| formula | case | functional | remark | result |
|---|---|---|---|---|
| amorphous SiO₂ with 4.1 OH/nm² | reaction O-H* + Hf(MeCp)2Me(OMe) → O-Hf(MeCp)2(OMe)* + CH4 (Hf(MeCp)2Me(OMe) = methoxo(methyl)bis(methylcyclopentadienyl)hafnium) at a full inhibitor layer of trimethoxy(propyl)silane (bound by Si(nPr)(OMe)3 + H* → SiC5H13O2* + CH4O; 2.8 per nm²), less one molecule per cell,, 1.45 nm² cell, gas at 10 Pa | transition-state theory on rev-vdW-DF2//r2SCAN+rVV10 | not checked against measurements; a spectator ligand has slipped on or left its metal; an unconfirmed saddle; one patch of a glass that a learned potential made; the separated products may be too high; the slab has a lower form; with estimated vibrations | log10 of the net rate per site in s⁻¹ at 150 °C, ignoring competing reactions -7.8; log10 of the net rate per site in s⁻¹ at 250 °C, ignoring competing reactions -6.9; log10 of the net rate per site in s⁻¹ at 350 °C, ignoring competing reactions -6.2 |
| clean Ru(0001) surface | reaction [C4H9S]* + SiH3(NiPr2) → NiPr2* + [C4H9S]SiH3 (SiH3(NiPr2) = (diisopropylamino)silane) at a full inhibitor layer of butanethiol (bound by BuSH → C4H9S* + ½ H2; 5.7 per nm²), 1.57 nm² cell, gas at 10 Pa | transition-state theory on rev-vdW-DF2//r2SCAN+rVV10 | not checked against measurements; from a constrained structure, not a true saddle; the final products' energy is unknown; with estimated vibrations | log10 of the net rate per site in s⁻¹ at 150 °C, ignoring competing reactions -76.6; log10 of the net rate per site in s⁻¹ at 250 °C, ignoring competing reactions -62.2; log10 of the net rate per site in s⁻¹ at 350 °C, ignoring competing reactions -52.3 |
| a-Si₃N₄ surface bearing 4.3 NH₂ groups and 4.3 NH groups per nm² | reaction [C6H4N3]* + Ru(tmm)(CO)3 → [C6H4N3]Ru(tmm)(CO)2* + CO (Ru(tmm)(CO)3 = tricarbonyl(trimethylenemethane)ruthenium) at a full inhibitor layer of benzotriazole (bound by benzotriazole + NH2* → C6H4N3* + NH3; 3.4 per nm²), 1.16 nm² cell, gas at 10 Pa | transition-state theory on ωB97M-V//r2SCAN+rVV10 | not checked against measurements; from a constrained structure, not a true saddle; its edge-sharing tetrahedra may be unusually reactive; one patch of a glass that a learned potential made; the final products' energy is unknown; the slab has a lower form; with estimated vibrations | log10 of the net rate per site in s⁻¹ at 150 °C, ignoring competing reactions -38.5; log10 of the net rate per site in s⁻¹ at 250 °C, ignoring competing reactions -31.2; log10 of the net rate per site in s⁻¹ at 350 °C, ignoring competing reactions -26.2 |
| clean W(110) surface | reaction Ru(EtCp)2 → C14H17Ru* + H* (by C-H scission; Ru(EtCp)2 = bis(ethylcyclopentadienyl)ruthenium) at a full inhibitor layer of ethanol (bound by EtOH → C2H5O* + ½ H2; 6.7 per nm²), 1.48 nm² cell, gas at 10 Pa | transition-state theory on r2SCAN+rVV10 | not checked against measurements; an unconfirmed saddle; assumes that the H is carried off; with estimated vibrations | log10 of the net rate per site in s⁻¹ at 150 °C, ignoring competing reactions -17.3; log10 of the net rate per site in s⁻¹ at 250 °C, ignoring competing reactions -14.3; log10 of the net rate per site in s⁻¹ at 350 °C, ignoring competing reactions -12.3 |
| amorphous HfO₂ with 6.7 OH/nm² | reaction [C2H5O]* + Hf(NMe2)4 → NMe2* + [C2H5O]Hf(NMe2)3 (Hf(NMe2)4 = tetrakis(dimethylamido)hafnium) at a full inhibitor layer of ethanol (bound by EtOH + OH* → C2H5O* + H2O; 5.9 per nm²), 1.19 nm² cell, gas at 10 Pa | transition-state theory on ωB97M-V//r2SCAN+rVV10 | not checked against measurements; from a constrained structure, not a true saddle; one patch of a glass that a learned potential made; with estimated vibrations | log10 of the net rate per site in s⁻¹ at 150 °C, ignoring competing reactions -26.1; log10 of the net rate per site in s⁻¹ at 250 °C, ignoring competing reactions -22.6; log10 of the net rate per site in s⁻¹ at 350 °C, ignoring competing reactions -20.2 |
| amorphous Al₂O₃ with 7.2 OH/nm² | reaction O-H* + MoCl5 → O-MoCl4* + HCl at a full inhibitor layer of benzotriazole (bound by benzotriazole + OH* → C6H4N3* + H2O; 3.6 per nm²), less one molecule per cell,, 1.11 nm² cell, gas at 10 Pa | transition-state theory on HSE06-D3(BJ)//r2SCAN+rVV10 | not checked against measurements; from a constrained structure, not a true saddle; one patch of a glass that a learned potential made; the slab has a lower form; the true top may be higher; with estimated vibrations | log10 of the net rate per site in s⁻¹ at 250 °C, ignoring competing reactions 1.8; log10 of the net rate per site in s⁻¹ at 400 °C, ignoring competing reactions 1.0; log10 of the net rate per site in s⁻¹ at 550 °C, ignoring competing reactions 0.4 |